Crystal & Space group & Case & Functional & Remark & Defect formation energy [eV] \\
\hline
NbReS₂Te₂ & Imm2, No. 44 & neutral missing S atom (VS) (next to 2 Nb and 1 Re), 36-atom simulation cell, with respect to the elemental phases & GGA-PBEsol & - & 3.66 \\
CuAuSn & F-43m, No. 216 & neutral missing Sn atom (VSn), 24-atom simulation cell, with respect to the elemental phases & HSE & doubtful: it includes the strain energy of another functional's geometry & 1.58 \\
Sc₃Pd₁₂Sb & P4/mmm, No. 123 & neutral Sb antisite on the Pd site (SbPd) (site 2 of 5), 32-atom simulation cell, with respect to the elemental phases & r²SCAN & - & 2.21 \\
NpAl₂ & Fd-3m, No. 227 & neutral Np antisite on the Al site (NpAl), 24-atom supercell, Np-rich conditions & GGA-PBEsol & - & 1.29 \\
Mg3Pd & P63cm & neutral O interstitial, 24-atom cell, Mg-rich & DFT-LDA & - & -4.17 \\
Mn₇InN₂ & P4/mmm, No. 123 & neutral missing Mn atom (VMn) (site 3 of 4), 40-atom simulation cell, with respect to the elemental phases & GGA-PBEsol & doubtful & 2.22 \\
ScBiSb₂Se₆ & - & neutral missing Se atom (VSe) (site 6 of 6) in a sheet, 20-atom simulation cell, with respect to the elemental phases & PET-OMAD-S (machine-learned potential) & - & 1.53 \\
Sn2Si7C & R3m & neutral C-on-Si antisite (site 5 of 7), 40-atom cell, from the pure elements & MACE-MPA-0 (machine-learned potential) & - & 1.54 \\
GaAl₇As₄Sb₄ & R3m, No. 160 & neutral Ga antisite on the Al site (GaAl) (site 6 of 7), 48-atom simulation cell, with respect to the elemental phases & r2SCAN+D3(BJ)-ATM & doubtful: it includes the strain energy of another functional's geometry & 0.05 \\
Pd₈Zn₂Se & P4/mmm, No. 123 & neutral Pd antisite on the Se site (PdSe), 44-atom simulation cell, with respect to the elemental phases & GGA-PBEsol & - & 2.61 \\
Sc₄AuZnGa₂ & R-3m, No. 166 & neutral missing Ga atom (VGa), 32-atom simulation cell, with respect to the elemental phases & PET-OMAD-S (machine-learned potential) & - & 1.90 \\
ScTiMn4 & F-43m & neutral Sc vacancy, 24-atom cell, from the pure elements & r2SCAN+rVV10 & doubtful & 3.83 \\
Hf₃Nb₃TiC₇ & Cm, No. 8 & neutral missing Nb atom (VNb) (site 2 of 3), 42-atom simulation cell, with respect to the elemental phases & MACE-MPA-0 (machine-learned potential) & - & 5.76 \\
Hf2Ta5MoC6 & P1 & neutral Ta vacancy (site 4 of 5), 28-atom cell, from the pure elements & r2SCAN+SOC & doubtful: it includes the strain energy of another functional's geometry & 5.12 \\
Sc₆InS₄ & P2₁/m, No. 11 & neutral In interstitial (Inᵢ), 44-atom simulation cell, with respect to the elemental phases & GGA-PBEsol & - & 3.24 \\
ZrTa2MoS8 & Pmm2 & neutral Mo-on-Ta antisite (site 2 of 2), 24-atom cell, from the pure elements & GGA-PBEsol & doubtful: it includes the strain energy of another functional's geometry & 0.78 \\
La₂Ir₃PdAl₄ & P-4m2, No. 115 & neutral Al interstitial (Alᵢ), 40-atom simulation cell, with respect to the elemental phases & r²SCAN & - & 2.35 \\
ordered Sn₀.₄Si₀.₆ & Cm, No. 8 & neutral missing Si atom (VSi) (site 2 of 6), 30-atom supercell, Si-rich conditions & r2SCAN+SOC & doubtful: it includes the strain energy of another functional's geometry & 1.48 \\
SrSc₂TiO₆ & Pmn2₁, No. 31 & neutral H interstitial (Hᵢ), 40-atom simulation cell, with respect to the elemental phases & SOGGA & doubtful: it includes the strain energy of another functional's geometry & 1.06 \\
ScCu9Al2 & C2/m & neutral Cu-on-Al antisite, 36-atom cell, from the pure elements & r2SCAN+D3(BJ)-ATM & doubtful: it includes the strain energy of another functional's geometry & 0.89 \\
Sc9ZrAl2 & P4/mmm & neutral Zr-on-Sc antisite (site 3 of 4), 24-atom cell, from the pure elements & SCAN+rVV10 & doubtful: it includes the strain energy of another functional's geometry & 0.04 \\
Nb₃Se₅ & P1, No. 1 & neutral missing Nb atom (VNb) (site 5 of 6), 48-atom supercell, Nb-rich conditions & MACE-MPA-0+D3(BJ) (machine-learned potential) & - & 3.28 \\
Ir₃NiSi₂ & P-4m2, No. 115 & neutral Ir antisite on the Si site (IrSi), 24-atom simulation cell, with respect to the elemental phases & r²SCAN & - & 3.61 \\
Y₃Pt₂Zn₉ & C2/m, No. 12 & neutral missing Y atom (VY) (next to 2 Pt and 14 Zn), 28-atom simulation cell, with respect to the elemental phases & r²SCAN & - & 3.42 \\
Mg₂CdZnO₄ & P4/mmm, No. 123 & neutral missing Zn atom (VZn), 32-atom simulation cell, with respect to the elemental phases & HSE & doubtful: it includes the strain energy of another functional's geometry & 4.90 \\
InAl₃B₂P₆ & P1, No. 1 & neutral missing Al atom (VAl) (site 2 of 3), 24-atom simulation cell, with respect to the elemental phases & WC & doubtful: it includes the strain energy of another functional's geometry & 2.77 \\
PdCuSn4 & Fmmm & neutral Cu-on-Sn antisite, 24-atom cell, from the pure elements & PET-MAD-S 1.6 (machine-learned potential) & - & 0.19 \\
V₂WTa₂C₅ & R3m, No. 160 & neutral W antisite on the Ta site (W_Ta) (site 1 of 2), 40-atom simulation cell, with respect to the elemental phases & SevenNet-0 (machine-learned potential) & doubtful: the cells may differ in a second way, such as a distortion that only some of them made, so their differences needn't come from the stated change & 1.21 \\
Mn₂Au₃Al & P4mm, No. 99 & neutral missing Au atom (VAu) (next to 5 Au and 5 Mn), 24-atom simulation cell, with respect to the elemental phases & HSE & doubtful: it includes the strain energy of another functional's geometry & 1.22 \\
FeNiSb₆ & C2/m, No. 12 & neutral missing Sb atom (VSb) (site 4 of 4), 32-atom simulation cell, with respect to the elemental phases & GGA-PBEsol & - & 2.91 \\
WMo₃S₆Se₂ & Imm2, No. 44 & neutral S antisite on the Se site (SSe), 24-atom simulation cell, with respect to the elemental phases & HSE & doubtful: it includes the strain energy of another functional's geometry & -0.37 \\
Sn₃Ge₃STe₅ & P1, No. 1 & neutral missing Sn atom (VSn) (next to 6 Te), 24-atom simulation cell, with respect to the elemental phases & HSE & doubtful: it includes the strain energy of another functional's geometry & 0.34 \\